First-principles data

- B3 aluminium phosphide: LDA V/N 20 Å³/atom
- MgZn₅STe₅ in No. 156, on the lattice of CdZn5STe5: PET-MAD-S 1.6 (machine-learned potential) shear modulus (VRH average) 21.83 GPa, E_VRH 56.42 GPa, elastic constant C11 75.98 GPa, elastic constant C12 31.50 GPa, elastic constant C13 24.92 GPa, elastic constant C33 92.63 GPa